With DFT-PBEsol, we obtain for the (100) surface plane of V8Ir (I4/mmm) (slab thickness = 8.9 Å) a surface energy of 3.25 J/m2.